We ran PBEsol on r²SCAN geometries on the (111) ISF in CdTe (space group F$\bar{4}$3m, no. 216) (in-plane biaxial strain of +2% (positive = tensile)) and found that its electron potential-energy step across the fault, towards the cation face is 0.026 eV.
We ran transition-state theory on r²SCAN+rVV10 on the reaction Ru(tmm)(CO)3 → Ru(tmm)(CO)2* + CO (Ru(tmm)(CO)3 = tricarbonyl(trimethylenemethane)ruthenium) at a full inhibitor layer of pivalic acid (bound by tBuCOOH + OH* → C5H9O2* + H2O; 0.7 per nm²) on methyl-functionalized amorphous SiO$_2$ (model of SiOCH) with 2.8 Si-CH$_3$/nm² and 1.4 OH/nm² (A = 1.45 nm², P = 10 Pa) (remark: not checked against measurements; a spectator ligand has slipped on or left its metal; from a constrained structure, not a true saddle; one patch of a glass that a learned potential made; the constraint may raise the top; the slab may have a lower form; the true top may be higher; with estimated vibrations) and found that its log10 of the frequency factor for reaction of the adsorbed molecule in s⁻¹ at 250 °C is 13.1 and its log10(k/s⁻¹) from the adsorbed state at 250 °C is -9.4.
We ran B3LYP-D4/C-PCM with no outer waters on [Ga(C$_2$H$_3$N$_3$)(H$_2$O)$_5$]³⁺(aq) (octahedral, singlet, ligand bound by 1 ring N, protonated at ring N; ligand, in any protonation state: 1,2,3-triazole) and found that its highest vibrational wavenumber in the harmonic approximation is 3785 1/cm.
We ran r²SCAN on Co on C's site in C (space group Fd-3m) (charge +1) and found that its distance of the cobalt atom from its nominal lattice position is 0.01 Å.
We ran r²SCAN+rVV10 on a surface Ru atom (bonded to 2 H and 9 Ru; 0.1 Å below the adsorbate-free surface's top heavy atom) beside intact adsorbed NH2 on H/Ru(0001) (1 ML, fcc hollow) (adsorbate coverage of 0.99 per nm²) (remark: at best metastable, as a reacted form is lower; a bond of the surface opens) and found that its smallest bond length d(Ru–H) is 1.88 Å, its longest Ru–H bond length is 1.89 Å, its shortest Ru–Ru bond is 2.52 Å and its longest Ru-Ru bond distance is 2.73 Å.
When penetration of atomic hydrogen into the aluminum-terminated (110) surface of Al$_3$Ta (10.0 at./nm² of adsorbed H (7 per simulation cell), weakest-bound atom migrating from the shallower (≤ 2.15 Å) to the deeper (2.15–5 Å) subsurface region, most stable site in each, others as surface spectators) is calculated with RPBE on rescaled rev-vdW-DF2 geometries (remark: not checked against measurements; a lower route may have been missed), the energy barrier for the entire pathway, neglecting zero-point vibrational energy is 1.01 eV.
We ran LAK on r²SCAN geometries on an O atom (neighbours Ga at 1.82 Å (which has 4 O), Ga at 1.83 Å (4 O), Ga at 2.19 Å (5 O); 2.4 Å from the defect) at interstitial H (charge -1; as H on metal; nearest metals Ga at 1.6 Å, Ga at 2.2 Å, Ga at 3.0 Å, Zn at 3.1 Å and Zn at 3.3 Å) in amorphous Ga-Zn oxide (Ga:Zn = 1:1) (remark: such values missed their lab check; a learned potential made the glass; usually not the lowest form at this charge) and found that its C_Q (e²qQ/h) of ¹⁷O is 4.51 MHz and its quadrupole asymmetry parameter η is 0.83.
We ran r²SCAN+rVV10 on a T-phase (P42/nmc) HfO$_2$ (100) film with 8 layers of metal ions and vacuum on both sides (H$_2$O adsorbed on both surfaces at 3 per 37 Å² each, indexed to lattice parameters 3.6, 3.6 and 5.2 Å) (remark: not checked against measurements; it may have no barrier to the lower form; only metastable) and found that its CN_eff (cation layer 1 from the surface, two-face average) is 6.4, its CN_eff (cation layer 2 from the surface, two-face average) is 7.1, its CN_eff (cation layer 3 from the surface, two-face average) is 6.7 and its CN_eff (cation layer 4 from the surface, two-face average) is 6.8.
When a Pt atom (in C8H13Pt; bonded to 4 C, and to 4 W of the surface) of reacted Pt(MeCp)Me3 (split into C8H13Pt (on W) and CH3 (on W)) on bare W(110) slab (adsorbate coverage of 0.88 per nm²) is calculated with PBEsol ΔSCF on r²SCAN+rVV10 geometries (remark: its lab check passed, but had no case like this; its calibration, in a metal, may not carry over; other products may be lower; less sure for a transition metal in a compound), the binding energy E$_b$ of the platinum 4f7/2 level with respect to the Fermi energy after calibration to one experimental line is 72.37 eV.
We ran ωB97M-V//r²SCAN+rVV10 on the reaction NH2* + H* → NH3(g) (recombinative desorption) at two neighbouring top atoms (Sc-NH2 and Ga-H) on otherwise hydrogen-covered GaN(0001) surface (0.75 ML H coverage, 1.05 nm² surface cell) (remark: not checked against measurements; the surface rearranged as it relaxed) and found that its energy of reaction to the separated products is 3.34 eV, its reaction energy with products still adsorbed is 1.72 eV and its ΔE$_{des}$ of the gaseous product is 1.62 eV.
When CH$_4$ adspecies on the Si-terminated (011) surface of PtSi (cell axes b < a < c) is calculated with optB88-vdW//rev-vdW-DF2 (remark: the same calculation in rev-vdW-DF2 missed its lab check on binding energies), the adsorption free energy in the harmonic approximation at 200 °C and 10 Pa is 0.64 eV, the adsorption free energy in the harmonic approximation at 300 °C and 10 Pa is 0.79 eV and the adsorption free energy in the harmonic approximation at 400 °C and 10 Pa is 0.94 eV.
When the gas-phase dissociative electron attachment e⁻ + ZrCp(NMe2)2 → ZrCp(NMe2) + NMe2⁻ is calculated with ωB97M-V//ωB97X-D3(BJ) (remark: not checked against measurements), the 0 K thermochemical threshold energy is 3.41 eV.
We ran transition-state theory on r²SCAN+rVV10 on the reaction O-H* + Ru(EtCp)2 → O-Ru(EtCp)* + EtCpH (Ru(EtCp)2 = bis(ethylcyclopentadienyl)ruthenium) at a full inhibitor layer of aniline (bound by aniline + OH* → C6H6N* + H2O; 4.5 per nm²) on amorphous Al2O3 with 7.2 OH per nm² (1.11 nm² cell, gas at 10 Pa) (remark: not checked against measurements; from a constrained structure, not a true saddle; one patch of a glass that a learned potential made; the final products' energy is unknown; the slab has a lower form; with estimated vibrations) and found that its log₁₀ of the net reaction rate per surface site (s⁻¹) at 150 °C, side reactions ignored is -106.4, its log₁₀ of the net reaction rate per surface site (s⁻¹) at 250 °C, side reactions ignored is -86.5 and its log₁₀ of the net reaction rate per surface site (s⁻¹) at 350 °C, side reactions ignored is -73.0.
We ran HSE06-D3//r²SCAN+rVV10 on TiCl$_4$ on 1L h-BN, free-standing (undissociated, 0.74 molecules/nm²) (remark: not checked against measurements) and found that its E$_{ads}$ (negative for stable adsorption) is -0.49 eV.
We ran ωB97X-D3(BJ) on the transition state of the gas-phase silylation Pt(acac)2 + SiH4 → Pt(SiH3)(acac) + Hacac (singlet path, step 2 of 2; Hacac: acetylacetone (enol), acac: acetylacetonate) and found that its imag. freq. (abs. value) is 79 1/cm, its d(Pt–H) of the additional bond between the reactants is 1.56 Å, its order of the additional platinum-hydrogen bond between the two reacting species from Mayer analysis is 0.65 and its Hirshfeld charge of the first reactant fragment is -0.02 e.
When wurtzite AlN with Sc on 16.7% of the cation sites, with the dopants filling adjacent basal planes in turn (stress-free, Al40Sc8N48 cell) is calculated with PBEsol, the √(C$_{33}$^D/ρ) is 9.82 km/s.